Calculated properties

Within DFT (r2SCAN), a tin substitutional on tantalum (Sn_Ta) in Ta2O5 (tantalum pentoxide) in Cmmm (8.33% Sn-doped) is found to have an a-axis length of 3.849 angstrom, a b of 13.06 angstrom, a lattice parameter c of 3.866 angstrom, a mean distance between the dopant and its 6 nearest neighbours of 2.042 angstrom and a change in average atomic volume of 0.735 %. Within DD-r2SCANH, a neutral oxygen vacancy (V_O) (site 1 of 3) in RbTaP2O8 in C2/m (periodic cell with 36 atoms) is found to have a computed largest spacing between adjacent energy levels near the Fermi level of 5.894 eV and a computed HOMO-LUMO gap of 5.894 eV.